{"formula": "zero-bias MIM junction of FE Hf0.5Zr0.5O2(111) (Pca2_1) with Ru(0001) on both sides", "case": "6 cation planes thick, ordered alloy, hcp Ru strained to fit the film, abrupt single-domain model, polarization counted from cubic fluorite, with 1/2 O added for each outermost cation at its top interface, at the top electrode", "xc": "PBEsol on r²SCAN+rVV10 geometries", "remark": "the same calculation in r2SCAN+rVV10 missed its lab check; includes any change in the interface's bonding", "Δφ_Bn on switching P from pointing toward the electrode to pointing away from it [eV]": -0.12}
{"formula": "pair of neutral Cl and I atoms in vacuum", "case": "μ < 0 if I is δ−, lowest-energy electronic solution found", "xc": "scalar-relativistic r²SCAN", "dipole moment with the atoms 0.6 Å apart [D]": -1.72, "dipole moment with the atoms 0.7 Å apart [D]": 0.34, "dipole moment with the atoms 0.8 Å apart [D]": 1.30, "dipole moment with the atoms 0.9 Å apart [D]": 0.10, "dipole moment with the atoms 1 Å apart [D]": -1.62, "dipole moment with the atoms 1.1 Å apart [D]": -2.05}
{"formula": "solid Pb(Me)4", "case": "molecular crystal, space group Pa-3, 8 formula units per primitive cell", "xc": "rev-vdW-DF2", "remark": "the crystal has an imaginary mode", "density [g/cc]": 2.565, "lattice constant [Å]": 11.145}
{"formula": "amorphous indium gallium zinc oxide with an atomic ratio of In:Ga:Zn = 4:2:3", "case": "O atom (of a hydroxyl; neighbours Zn at 2.09 Å (which has 5 O), In at 2.18 Å (6 O), In at 2.34 Å (6 O); H at 0.994 Å; 0.99 Å from the defect) at interstitial H (charge +1; as a hydroxyl; nearest metals Zn at 2.3 Å, In at 2.6 Å, In at 2.6 Å, Zn at 2.6 Å and In at 3.0 Å)", "xc": "LAK with a full core hole on r²SCAN geometries", "remark": "such values missed their lab check; a learned potential made the glass; the structure isn't a minimum in HSE06; includes a lasting rearrangement of the glass", "O K-edge XAS onset shift vs. the same atom in the defect-free structure [eV]": 1.77, "ΔE_centroid (O K-edge XAS, relative to the same atom without the defect) [eV]": 0.94}
{"formula": "the gas-phase ion-pair formation e⁻ + HfF2Cl2 → HfFCl2⁺ + F⁻ + e⁻", "xc": "CCSD(T)//ωB97X-D3(BJ)", "remark": "not checked against measurements", "0 K thermochemical threshold energy [eV]": 11.44}
{"formula": "HCHO adsorbed on the NiSi (010) facet terminated by nickel and silicon (b axis shortest, c axis longest)", "xc": "detailed balance with unit sticking on rev-vdW-DF2", "remark": "this method missed its lab check on binding energies", "desorption rate constant at 200 °C, log10(k/s⁻¹)": -7.0, "desorption rate constant at 300 °C, log10(k/s⁻¹)": -2.8, "desorption rate constant at 400 °C, log10(k/s⁻¹)": 0.1}
{"formula": "gaseous CoCp", "case": "name: (cyclopentadienyl)cobalt", "xc": "binary-encounter-Bethe (BEB) theory on Hartree-Fock orbitals with an ωB97M-V threshold", "remark": "not checked against measurements; Hartree-Fock's electronic state may differ from DFT's", "k_iz (Maxwellian, T_e = 2 eV) [m³/s]": 1e-15, "k_iz (Maxwellian, T_e = 3 eV) [m³/s]": 5.3e-15, "k_iz (Maxwellian, T_e = 5 eV) [m³/s]": 2.5e-14, "k_iz (Maxwellian, T_e = 10 eV) [m³/s]": 1.1e-13}
{"formula": "the aqueous cleavage of the Si-O bond of Si(OH)F2-OSiH3 (a cluster model of SiO2) by acetic acid", "case": "3 further explicit waters, etchant at 1 mol/L, associative path", "xc": "ωB97M-V/SMD//B3LYP-D4", "remark": "this method missed its lab check; the change with temperature is unreliable", "Gibbs energy of activation at 80 °C taken as the largest increase from the reactants or any preceding minimum [kJ mol⁻¹]": 82.6, "log10 of the Eyring rate constant per bond (s⁻¹) at 80 °C and 1 M etchant": 0.6}
{"formula": "the gas-phase reaction SbCl2(OiPr) → SbCl2 + OiPr", "xc": "r²SCAN-D4//PBE0-D3(BJ)", "remark": "not checked against measurements", "bond dissociation enthalpy, ΔH_298 [kJ mol⁻¹]": 295.9}
{"formula": "yttrium-doped ZrO2 in the polar Pca2_1 phase, Y on 6.25% of cation sites with compensating V_O on 1.56% of O sites", "case": "(001) film with ε_xx = ε_yy = -3% in the film plane, one quasirandom Zr30Y2O63 supercell, monodomain, index 1 for the long axis, index 3 for the polarization direction relative to fluorite", "xc": "DFT (r2SCAN)", "remark": "not checked against measurements; functionals disagree widely", "e33 [C m⁻²]": -0.34}
{"formula": "beta-Si3N4", "sg": "P63/m", "case": "Mg on Si's site next to Ti on Si's site, charge -2, C1 symmetry, local vibrational mode: the 3rd highest of 4, mostly of atoms other than the defect's Mg", "xc": "HSE06 at r²SCAN's lattice", "remark": "may lie within the host's longitudinal optical band", "harmonic wavenumber ν̃ [cm-1]": 1153}
{"formula": "a-In-Zn-O (cation ratio In:Zn = 1:1)", "case": "In atom (neighbours O at 2.07, 2.09, 2.09, 2.17 and 2.42 Å; nearest metal Zn at 2.88 Å; 4.97 Å from the defect) at an O vacancy (charge +1; the missing O was bonded to 1 In and 3 Zn; nearest metals In at 1.8 Å, Zn at 1.9 Å, Zn at 2.2 Å, Zn at 2.6 Å and Zn at 3.3 Å)", "xc": "HSE06 on r²SCAN geometries", "remark": "a learned potential made the glass; it may ionize in a larger cell; this form is never the stable one in HSE06", "l = 0 component of the spin population in the atom's PAW augmentation sphere [electrons]": 0.003, "p-orbital spin population in the atom's PAW sphere [electrons]": 0.001, "l = 2 spin population in the atom's PAW augmentation sphere [electrons]": 0.001}
{"formula": "otherwise clean germanium(001)-2×1, strained by −1.5% in-plane", "case": "reaction BH2* → BH* + H* (decomposition of an adsorbed fragment; the group's H moves to a surface Ge atom that is three or more bonds from its site, and its B atom bonds to a surface Ge atom that is two bonds from its site) at the two atoms of one dimer (Ge-BH2 and Ge-H), 2.48 nm² simulation cell", "xc": "HSE06-D3(BJ)//r²SCAN+rVV10", "remark": "r2SCAN+rVV10 missed its lab check on barriers; a state with two lone dangling bonds may have a lower, spin-polarized form; the surface rearranged as it relaxed", "activation barrier [eV]": 2.07, "reverse barrier [eV]": 1.37}
{"formula": "a-In-Ga-Zn-O (In:Ga:Zn = 2:1:2) containing an H_i defect", "xc": "HSE06 (relaxed in HSE06)", "remark": "a learned potential made the glass; not checked against measurements; some of its traps are shallow in r2SCAN, and may ionise in a larger cell", "std. dev. across sites of the relative energy of OH with two neighboring trapped electrons vs. the hydride (charge -1) [eV]": 0.35}
{"formula": "gas-phase dissociative electron attachment e⁻ + HfEt(NMe2)3 → HfEt(NMe2)2 + NMe2⁻", "xc": "ωB97M-V//ωB97X-D3(BJ)", "remark": "not checked against measurements", "0 K thermochemical threshold energy [eV]": 3.81}
{"formula": "gaseous SeMe", "case": "name: methylselenium", "xc": "ωB97M-V//ωB97X-D3(BJ)", "cation relaxation energy (E_relaxed − E_neutral geometry) [eV]": -0.03, "anion relaxation energy (E_relaxed − E_neutral geometry) [eV]": -0.03}
{"formula": "4H-SiC", "case": "S_{i}, in the lowest-energy configuration along its migration path", "xc": "hybrid DFT (HSE06)", "remark": "a rival form or path lies close; not checked against measurements", "lowest eigenvalue of the elastic dipole tensor in charge state 0 (positive for lattice expansion) [eV]": 11.5, "median of the three elastic dipole tensor eigenvalues for the defect with charge 0 (positive when the crystal tends to expand) [eV]": 22.3, "highest principal component of the elastic dipole tensor, P_max (charge state 0, positive for expansion of the host) [eV]": 43.7}
{"formula": "amorphous Ta2O5 with 4.7 OH/nm²", "case": "reaction O-[C5H13O2Si]* + Ru(EtCp)2 → O-Ru(EtCp)* + [C5H13O2Si]EtCp (Ru(EtCp)2 = bis(ethylcyclopentadienyl)ruthenium) at a full inhibitor layer of trimethoxy(propyl)silane (bound by Si(nPr)(OMe)3 + H* → SiC5H13O2* + CH4O; 1.6 per nm²), less one molecule per cell,, 10 Pa gas pressure, 1.27 nm² cell", "xc": "transition-state theory on ωB97M-V//r²SCAN+rVV10", "remark": "not checked against measurements; from a constrained structure, not a true saddle; one patch of a glass that a learned potential made; the final products' energy is unknown; the slab has a lower form; with estimated vibrations", "log10 of the site-normalized net reaction rate in s⁻¹ at 150 °C, with competing channels neglected": -57.1, "log10 of the site-normalized net reaction rate in s⁻¹ at 250 °C, with competing channels neglected": -46.6, "log10 of the site-normalized net reaction rate in s⁻¹ at 350 °C, with competing channels neglected": -39.5}
{"formula": "CH3OH adsorbed on (110)-oriented molybdenum after prior adsorption of 2.3 C₅H₅ groups per nm²", "case": "periodic surface cell of 1.75 square nanometres", "xc": "optB88-vdW//rev-vdW-DF2", "remark": "the same calculation in rev-vdW-DF2 missed its lab check on clean surfaces", "adsorption energy E_ads (negative = bound) [eV]": -0.81}
{"formula": "oxygen vacancy in amorphous indium–gallium–zinc oxide (In:Ga:Zn atomic ratio 5:1:3)", "case": "mean value for 3 oxygen sites, each 4-fold coordinated by indium", "xc": "hybrid DFT (HSE06)", "remark": "a learned potential made the glass; probably too shallow; leaves out levels buried in the valence band; some of its traps are shallow in r2SCAN, and may ionise in a larger cell", "occupied Kohn–Sham defect level relative to the CBM, q = 0 [eV]": -0.87}
{"formula": "an antiparallel bilayer of PtS2 in AbC AcB stacking", "case": "under a vertical pressure of 1 GPa, sites lettered from the bottom, anions in capitals", "xc": "HSE06-D3(BJ) on r²SCAN+rVV10 geometries", "remark": "not checked against measurements", "electrostatic potential difference (vacuum above minus vacuum below) [mV]": 115.7}
{"formula": "pair of neutral Zn and As atoms in vacuum", "case": "lowest-lying state found, central collision (b = 0), energy in the centre-of-mass frame", "xc": "scalar-relativistic LDA", "remark": "not checked against measurements", "closest-approach distance at 1000 eV [Å]": 0.574, "closest-approach distance at 3000 eV [Å]": 0.3998}
{"formula": "wurtzite ZnO", "sg": "P63mc", "case": "Ti on Zn's site, charge +2, no free-carrier scattering, averaged over directions", "xc": "r²SCAN + T-matrix and Boltzmann transport", "remark": "this method missed its lab check on dopants that give free carriers; the defect's scattering is probably a little low", "critical defect density n_c for a 10% loss of lattice thermal conductivity (LTC) at 300 K [cm⁻³]": 3.2e+19, "critical defect density n_c for a 50% loss of lattice thermal conductivity (LTC) at 300 K [cm⁻³]": 4.5e+20}
{"formula": "freestanding (111)-oriented Hf0.5Zr0.5O2 thin film 5 cation layers thick, cut from the ferroelectric orthorhombic Pca2_1 phase", "case": "[001] polar axis, Hf and Zr on alternating atomic planes, adsorption of 3 H2O per face plus transfer of 1 H⁺ from the positive to the negative face in each 45 Å² cell", "xc": "r²SCAN+rVV10", "remark": "not checked against measurements", "cation sublattice layer spacing L1–L2 (L1 at the positive face of the polarization P) [Å]": 2.960, "cation sublattice layer spacing L2–L3 (L1 at the positive face of the polarization P) [Å]": 2.949, "cation sublattice layer spacing L3–L4 (L1 at the positive face of the polarization P) [Å]": 2.948, "cation sublattice layer spacing L4–L5 (L1 at the positive face of the polarization P) [Å]": 2.942}
{"formula": "N_O in amorphous In-Ga-Zn-O (In:Ga:Zn = 3:1:1)", "case": "O site originally coordinated by Zn (2.07 Å) and three In (2.12, 2.16, 2.22 Å), E_F at the CBM, referenced to ½N2 and ½O2", "xc": "HSE06 (relaxed in HSE06)", "remark": "a learned potential made the glass; not checked against measurements, and a related check on crystals missed; one site in one model", "formation energy in charge state +1 [eV]": 5.65, "formation energy in charge state 0 [eV]": 5.12, "formation energy in charge state -1 [eV]": 3.94}
{"formula": "amorphous InGaZnO4", "case": "Ga atom (bonded to 5 O; to 6 O without the defect; 3.65 Å from the defect) at an O vacancy holding two H (charge 0; as two H on metals; the missing O was bonded to 1 Ga and 3 Zn; nearest metals Zn at 1.7 Å, Zn at 1.9 Å, Zn at 2.5 Å, Ga at 3.1 Å and In at 3.4 Å)", "xc": "HSE06 on r²SCAN geometries", "remark": "such values missed their lab check; a learned potential made the glass", "⁷¹Ga C_Q [MHz]": 15.4}
{"formula": "a-In-Ga-O (cation ratio In:Ga = 1:5)", "case": "In atom (neighbours O at 2.02, 2.02, 2.07 and 2.09 Å; nearest metal Ga at 3.37 Å; 5.76 Å from the defect) at interstitial H (charge 0; as a hydroxyl; nearest metals Ga at 2.1 Å, Ga at 2.4 Å, In at 2.7 Å, Ga at 2.7 Å and Ga at 3.3 Å)", "xc": "DFT (r2SCAN)", "remark": "a learned potential made the glass; this form is never the stable one in HSE06", "l = 0 component of the spin population in the atom's PAW augmentation sphere [electrons]": 0.002, "p-orbital spin population in the atom's PAW sphere [electrons]": 0.000, "l = 2 spin population in the atom's PAW augmentation sphere [electrons]": 0.000}
{"formula": "Ru(0001) (clean surface)", "case": "reaction Ru(tmm)(CO)3 → Ru(tmm)(CO)2* + CO* (Ru(tmm)(CO)3 = tricarbonyl(trimethylenemethane)ruthenium) at a full inhibitor layer of isopropanol (bound by iPrOH → C3H7O* + ½ H2; 3.8 per nm²), less one molecule per cell,, 1.57 nm² periodic slab model", "xc": "rev-vdW-DF2//r²SCAN+rVV10", "remark": "not checked against measurements; the inhibitors move aside, over an unknown barrier", "reaction energy to the adsorbed products, relative to the separated reactants [eV]": -2.58}
{"formula": "zinc-blende Si0.5Ge0.5", "sg": "F-43m, no. 216", "case": "H_{i}–O_{i} center, an ordered alloy, charge 0, spin 1/2, about Cs symmetry, nucleus: Si with 4 Ge at 2.38 to 2.40 Å, 2.38 Å from the atom with the most spin", "xc": "DD-PBE0 on HSE06 geometries", "remark": "this charge is never the stable one", "atomic spin population (Voronoi partitioning) [electrons]": 0.055}
{"formula": "CH3NH2* dissociation to CH3NH* + H* at the (111) surface of copper", "xc": "RPBE//rev-vdW-DF2", "remark": "not checked against measurements", "energy change of the surface reaction, each species adsorbed on its own [eV]": 0.79}
{"formula": "gas-phase reaction Zr(NHtBu)(OMe)3 → Zr(NH2)(OMe)3 + Me2C=CH2", "xc": "transition-state theory on ωB97M(2)//PBE0-D3(BJ)", "remark": "not checked against measurements", "log10 of the high-pressure-limit unimolecular rate constant k∞ in s⁻¹ at 200 °C": -18.8, "log10 of the high-pressure-limit unimolecular rate constant k∞ in s⁻¹ at 300 °C": -13.1, "log10 of the high-pressure-limit unimolecular rate constant k∞ in s⁻¹ at 400 °C": -9.1}
{"formula": "magnesium- and tantalum-codoped wurtzite AlN, with 4.17% and 2.08% of cation sites occupied, respectively", "case": "stress-free, one Al45Mg2TaN48 SQS, homogeneous ferroelectric reversal along the path through the layered-hexagonal nonpolar reference", "xc": "DFT (LDA)", "remark": "the same calculation in r2SCAN+rVV10 missed its lab check; real films switch at far lower fields", "intrinsic E_c from the steepest slope of the path (forward) [MV/cm]": 24.0, "homogeneous-switching coercive field from the path's steepest slope, backward [MV/cm]": 24.0}